Calculated properties

Q: What does PBE give for Mn3Te4 (space group R-3m, #166) (in the Pt3Te4 lattice)?
A: The density of states within about 0.2 eV of the Fermi level is 0.613 states/eV per atom, the spin polarisation near the Fermi level is 34.39 % and the largest spin moment on one atom is 3.942 μB.

Q: What does r²SCAN+rVV10 give for Mn4SeTe3 (space group P4mm) (-1% biaxial strain in the (001) plane)?
A: The net magnetic moment is 0.00 μB/atom.

Q: What does PET-MAD-S 1.6 (machine-learned potential) give for ZrTa3Nb4N8 (space group P3m1, #156)?
A: The volume is 10.8 Å³/atom.

Task: estimate the PBE+D3(BJ) result for InBSb2 (space group R3, #146).
Answer: density of states within about 0.4 eV of the Fermi level 0.421 states/eV per atom

Q: What does LDA give for InGa2AlSb4 (space group R3m, #160) (remark: doubtful: it includes the strain energy of another functional's geometry)?
A: The formation energy is -0.09 eV/atom.

Task: estimate the PBEsol result for Ga6Se7 (space group P21/m, #11) (+1.5% biaxial strain parallel to (001), zero out-of-plane strain).
Answer: energy relative to the unstrained cell 3.404 meV/atom and mean in-plane stress, positive in tension 1.873 GPa

Task: estimate the PBE result for Ta2NbC3 (space group P-3m1) (at 1.5 GPa).
Answer: density of states at the Fermi level 0.286 states/eV per atom

Q: What does PBEsol give for InGaAs2 (space group P-4m2) (on the lattice of InGaP2)?
A: The bulk modulus is 102 GPa.

Task: estimate the PBE result for Ho3Mn2Te3Se4 (space group P63, #173).
Answer: formation energy -1.35 eV/atom

Q: What does PBE give for VW4 (space group Fmmm, #69)?
A: The density of states within about 0.2 eV of the Fermi level is 0.463 states/eV per atom.

Task: estimate the PBE result for Pd4Pt2Si3 (space group Amm2, #38).
Answer: formation energy -0.69 eV/atom

Task: estimate the SCAN result for cubic Laves phase yttrium dialuminide.
Answer: density of states within about 0.2 eV of the Fermi level 0.528 states/eV per atom

Task: estimate the PBE result for PbSi5N8 (space group Pm, #6) (remark: doubtful: it includes the strain energy of another functional's geometry).
Answer: formation energy -0.57 eV/atom

Q: What does r²SCAN give for a sheet of HfNbMoS6?
A: The density of states within about 0.2 eV of the Fermi level is 0.553 states/eV per atom.

Task: estimate the GFN1-xTB (tight binding) result for WMo3Se8 (space group P-6m2, #187) (+4.5% shear deformation between [0001] and [11-20]).
Answer: energy relative to the unstrained cell 0.896 meV/atom and shear stress 0.301 GPa

Task: estimate the PET-OMat-S (machine-learned potential) result for Ca2MnCoO6 (space group P4/mmm, #123).
Answer: shear modulus (Hill average) 46.90 GPa, Young's modulus (Hill average) 124.3 GPa, elastic constant C11 201.4 GPa, elastic constant C12 45.23 GPa, elastic constant C13 93.10 GPa and elastic constant C33 216.8 GPa